DFT results

- amorphous SiO2 with 4.1 OH per nm², etch step (*O)3SiF + HF(g) + NH3(g) → (*O)2SiF2 + *OH + NH3(g) (HF breaking the Si-O back bond, with NH3 as the proton's relay), at a site where one Si atom starts bonded to F at 1.59, O at 1.60, O at 1.63, O at 1.63 Å, 1.45 nm² cell: transition-state theory on RPBE//r2SCAN+rVV10 (remark: r2SCAN+rVV10 missed its lab check on barriers; one patch of a glass that a learned potential made; one site of one small amorphous model; the reference surface relaxed to a lower form; the surface is metastable, as it has a lower form; this method's largest rise lies between other states) log10 of the rate constant of crossing the barrier in s⁻¹ (from the adsorbed state, 25 °C) 1.0, log10 of the rate constant of crossing the barrier in s⁻¹ (from the adsorbed state, 250 °C) 6.2, log10 of the rate constant of crossing the barrier in s⁻¹ (from the adsorbed state, 600 °C) 9.1
- otherwise clean silicon(001)-2×1 with one germanium atom in the nearest like top site not bonded to the site, reaction SiH2Cl* → SiH2* + Cl* (decomposition of an adsorbed fragment; the group's Cl moves to a surface Si atom that is three or more bonds from its site, and its Si atom bonds to a surface Si atom that is two bonds from its site) at the two atoms of one dimer (Si-SiH2Cl and Si-Cl), surface supercell of 2.36 nm²: transition-state theory on HSE06-D3(BJ)//r2SCAN+rVV10 (remark: r2SCAN+rVV10 missed its lab check on barriers; a state with two lone dangling bonds may have a lower, spin-polarized form; the reference surface relaxed to a lower form) log10 of the rate constant of crossing the barrier in s⁻¹ (400 °C) 7.8, log10 of the rate constant of crossing the barrier in s⁻¹ (600 °C) 8.7, log10 of the rate constant of crossing the barrier in s⁻¹ (800 °C) 9.3, log10 of the rate constant of crossing the barrier in s⁻¹ (1000 °C) 9.7
- α-Al2O3(0001) bearing 15.3 bridging OH per nm² (hydroxylated), reaction O-H* + LaCp3 → O-La(C5H5)2* + CpH (first ligand exchange), simulation cell of area 1.37 nm²: transition-state theory on r2SCAN+rVV10 (remark: this method missed its lab check on barriers) log10 of the rate constant of crossing the barrier in s⁻¹ (from the adsorbed state, 100 °C) -4.1, log10 of the rate constant of crossing the barrier in s⁻¹ (from the adsorbed state, 200 °C) -0.4, log10 of the rate constant of crossing the barrier in s⁻¹ (from the adsorbed state, 300 °C) 1.9, log10 of the rate constant of crossing the barrier in s⁻¹ (from the adsorbed state, 400 °C) 3.6
- otherwise unpassivated Ge(001)-(2×1), reaction SiH2Cl* → SiHCl* + H* (decomposition of an adsorbed fragment; the group's H moves to a surface Ge atom that is three or more bonds from its site, and its Si atom bonds to a surface Ge atom that is two bonds from its site) at the two atoms of one dimer (Ge-SiH2Cl and Ge-Cl), surface supercell of 2.56 nm²: transition-state theory on HSE06-D3(BJ)//r2SCAN+rVV10 (remark: r2SCAN+rVV10 missed its lab check on barriers; a higher saddle may lie on the way; a state with two lone dangling bonds may have a lower, spin-polarized form; other bonds change too; the reference surface relaxed to a lower form) log10 of the rate constant of crossing the barrier in s⁻¹ (300 °C) 0.6, log10 of the rate constant of crossing the barrier in s⁻¹ (400 °C) 2.4, log10 of the rate constant of crossing the barrier in s⁻¹ (500 °C) 3.7
- (0001)-oriented β-Si3N4 covered by NH2 and NH species at respective areal densities of 6.0 and 6.0 per nm², etch step (*N)HfF3 + HF(g) + H2O(g) → *NH + HfF4(g) + H2O(g) (HF breaking the last Hf-N back bond, with H2O as the proton's relay; once the site has reacted with 2 HF; Hf in place of the reacting Si atom; the site also has a dative bond to *NH2), in-plane cell area of 1.50 nm²: transition-state theory on rev-vdW-DF2//r2SCAN+rVV10 (remark: r2SCAN+rVV10 missed its lab check on barriers; a higher saddle may lie on the way; the products lie above the transition state) log10 of the rate constant of crossing the barrier in s⁻¹ (from the adsorbed state, 25 °C) -5.8, log10 of the rate constant of crossing the barrier in s⁻¹ (from the adsorbed state, 250 °C) 1.9, log10 of the rate constant of crossing the barrier in s⁻¹ (from the adsorbed state, 600 °C) 5.9
- clean Si(111)-2×2 with adatoms, reaction In(CH3)3(g) → In(CH3)2* + CH3* (dissociative adsorption; In(CH3)2 goes to the Si rest atom and CH3 to the Si adatom) at an adatom and the nearest rest atom (bare Si and bare Si), 1.54 nm² cell: transition-state theory on r2SCAN+rVV10 (remark: this method missed its lab check on barriers) log10 of the rate constant of crossing the barrier in s⁻¹ (from the adsorbed state, 400 °C) 12.1, log10 of the rate constant of crossing the barrier in s⁻¹ (from the adsorbed state, 600 °C) 12.2, log10 of the rate constant of crossing the barrier in s⁻¹ (from the adsorbed state, 800 °C) 12.2, log10 of the rate constant of crossing the barrier in s⁻¹ (from the adsorbed state, 1000 °C) 12.3
- fluorinated β-Ga2O3(010), with 2.9 terminal F and 8.7 bridging F per nm², etch step *GaF2 + *O + HF(g) + H2O(g) → *GaF2-F + *O-H + H2O(g) (HF splitting its H-F bond over GaF2 and O, with H2O as the proton's relay), at a site with one Ga that starts bonded to F at 1.75, F at 1.99, O at 1.87, O at 1.87 and O at 2.05 Å, 1.37 nm² cell: transition-state theory on rev-vdW-DF2//r2SCAN+rVV10 (remark: not checked against measurements; a barrierless path may exist; a higher saddle may lie on the way; the products lie above the transition state; the surface is metastable, as it has a lower form) log10 of the rate constant of crossing the barrier in s⁻¹ (from the adsorbed state, 25 °C) -7.5, log10 of the rate constant of crossing the barrier in s⁻¹ (from the adsorbed state, 250 °C) 1.3, log10 of the rate constant of crossing the barrier in s⁻¹ (from the adsorbed state, 600 °C) 6.0
- InN(11-20) clean surface, reaction Ga(C2H5)3(g) → Ga(C2H5)2* + C2H5* (dissociative adsorption; Ga(C2H5)2 goes to the N atom and C2H5 to the In atom) at two bonded surface atoms (bare In and bare N), surface supercell of 1.40 nm²: transition-state theory on HSE06-D3(BJ)//r2SCAN+rVV10 (remark: r2SCAN+rVV10 missed its lab check on barriers) log10 of the rate constant of crossing the barrier in s⁻¹ (from the adsorbed state, 400 °C) 10.9, log10 of the rate constant of crossing the barrier in s⁻¹ (from the adsorbed state, 550 °C) 11.2, log10 of the rate constant of crossing the barrier in s⁻¹ (from the adsorbed state, 700 °C) 11.5
- bare Cu(111), reaction NMe2* → MeN=CH2* + H* (ligand's decomposition on a metal; following HNMe2 → NMe2* + H), 0.88 nm² cell: transition-state theory on r2SCAN+rVV10 log10 of the rate constant of crossing the barrier in s⁻¹ (100 °C) 1.7, log10 of the rate constant of crossing the barrier in s⁻¹ (200 °C) 4.2, log10 of the rate constant of crossing the barrier in s⁻¹ (300 °C) 5.9, log10 of the rate constant of crossing the barrier in s⁻¹ (400 °C) 7.0